Simulation summary

| formula | symmetry | case | theory | calculated direct band gap [eV] |
|---|---|---|---|---|
| Li4Sr4Bi3Sb | I4mm | -0.75% axial strain in the [100] direction | GW (G0W0@r2SCAN) | 1.479 |
| Rb2AgCuTe2 | P-6m2 | - | r2SCAN | 0.773 |